HSE06 gives oxygen vacancy (V_O) in amorphous indium zinc oxide with In:Zn = 1:2 (model 6 (156 atoms/cell)) (remark: a learned potential made the glass; not checked against measurements; the highest saddle's energy is only estimated) a long-range diffusion barrier relative to the most stable site, q = +2 of 1.39 eV. vdW-DF2 gives SiH2(NEt2)2 adsorbed on bare Ru(0001) (0.63 intact molecules per nm²) (remark: the same calculation in r2SCAN+rVV10 missed its lab check; at best metastable, as a reacted form is lower in r2SCAN+rVV10) an adsorption energy E_ads (negative = exothermic) of -0.85 eV.